At the DFT-r2SCAN level, the neutral Al vacancy in Al5Sb3Te3 (space group #25) (remark: unsure) shows a change of the net moment by a vacancy of 0.00 μB. At the DFT-r2SCAN level, the neutral O vacancy in aragonite-type lanthanum borate shows a change of the net moment by a vacancy of 0.00 μB. At the DFT-r2SCAN level, the neutral C vacancy in rhombohedral aluminum carbide shows a change of the net moment by a vacancy of 0.00 μB. According to r²SCAN+rVV10, the neutral Sr vacancy in Sr8As5Cl (space group #82) has a change of the net moment by a vacancy of 0.99 μB. At the DFT-r2SCAN level, the neutral O vacancy in kusachiite (copper bismuth oxide) shows a change of the net moment by a vacancy of 0.00 μB. At the DFT (LDA) level, the neutral In vacancy in Ca2InN (space group #63) shows a change of the net moment by a vacancy of 0.00 μB. According to DFT-r2SCAN, the neutral N vacancy in ThHfZr2N4 (space group #160) has a change of the net moment by a vacancy of 0.00 μB. At the DFT-r2SCAN level, the neutral O vacancy in lithium indium tungstate (space group #15) shows a change of the net moment by a vacancy of 0.00 μB. According to r²SCAN+rVV10, the neutral Te vacancy in Ag2HgSiTe2Se2 (space group #5) has a change of the net moment by a vacancy of 0.00 μB. At the r²SCAN+rVV10 level, a neutral Zn vacancy in MgZnTe2 (space group P-4m2) shows a change of the net moment by a vacancy of 1.83 μB. According to DFT-r2SCAN, a neutral Ag vacancy in LaAgAs2 (space group Pbcm) has a change of the net moment by a vacancy of 0.00 μB. At the DFT-r2SCAN level, a neutral Ca vacancy in Ca4Pd4Si3 (space group C2/c) shows a change of the net moment by a vacancy of 0.00 μB.